At the HSE06 ΔSCF on r2SCAN+rVV10 geometries level, a surface Al atom (bonded to 4 O, and to O of the adsorbate; 1.6 Å below the adsorbate-free surface's top heavy atom) beside intact adsorbed MeOH on hydroxylated α-Al2O3(0001), with 5.1 terminal OH and 5.1 bridging OH per nm² (coverage 0.73 per nm²) (remark: its calibration, in a metal, may not carry over; a bond of the surface opens) shows a binding energy Eb of the aluminum 2p3/2 level with respect to the vacuum level of the surface without adsorbates (calibrated to one measured line) of 80.53 eV.
According to RPBE ΔSCF on r2SCAN+rVV10 geometries, a surface Al atom (bonded to 9 Al, and to C of the adsorbate; 0.1 Å above the adsorbate-free surface's top heavy atom) beside the adsorbed product of the step CoCp(CO)2 → Co(C5H5)(CO)* + CO* on clean Al(111) surface (coverage 0.91 per nm²) (remark: its lab check passed, but had no case like this; the product may have lower forms) has a BE(Al 2p3/2) relative to the Fermi edge with single-line experimental calibration of 72.91 eV and an Al 2p3/2 relative binding energy (substrate line set to zero) of 0.27 eV.